Compound	Space group	Case	Functional	Result
monoclinic CdAt3	C2	-	DD-PBE0	computed E_g 2.37 eV
trigonal CsK2Br3	P-3m1	-	HSE06	cell volume per atom 41.0 Å³/atom
trigonal SrRu2O6	P-31m	-1.5% biaxial strain in the (0001) plane	LDA	E_strained − E_unstrained 4.844 meV per atom; avg. in-plane stress (+ = tension) -3.810 GPa
MgPb3S2Se2	R3m	-	PBEsol	cell volume per atom 25.0 Å³/atom